Crystal & Symmetry & System & Method & Result & experiment \\
\hline
MgCu2SnTe4 & I-4 & - & PET-MAD-S 1.6 (machine-learned potential) & lowest optical phonon at the zone centre (negative if imaginary) 52.45 cm⁻¹; mean lattice thermal conductivity at 300 K 7.362 W/(m K); lattice thermal conductivity across the c axis at 300 K 7.484 W/(m K); lattice thermal conductivity along the c axis at 300 K 7.120 W/(m K); mean lattice thermal conductivity at 300 K with a single isotope of each element 7.521 W/(m K) & - \\
chalcopyrite magnesium silicon arsenide & - & -3% biaxial strain parallel to (001) & r2SCAN & lowest optical phonon at the zone centre (negative if imaginary) 79.66 cm⁻¹ & - \\
wurtzite BeO & P63mc & at 6 GPa & r2SCAN & lowest optical phonon at the zone centre (negative if imaginary) 339.9 cm⁻¹; mean lattice thermal conductivity at 300 K 418.8 W/(m K); lattice thermal conductivity across the c axis at 300 K 420.0 W/(m K); lattice thermal conductivity along the c axis at 300 K 416.4 W/(m K); mean lattice thermal conductivity at 300 K with a single isotope of each element 428.8 W/(m K) & BeO (P63mc) at ambient pressure: thermal conductivity = 272 W/(m K) (ceramic, 300 K, 2% porosity); BeO (alpha, P63mc) at ambient pressure: thermal conductivity = 2.72 W/(cm K), or 272 W/(m K) (300 K); BeO (bromellite, P63mc) at ambient pressure: thermal conductivity = 370 W/(m K) (in the basal plane) \\
PtV$_3$Hf$_2$ & R$\bar{3}$m & ε_[0001] = -1.5%, uniaxial & PBEsol & lowest optical phonon at the zone centre (negative if imaginary) 116.8 cm⁻¹ & - \\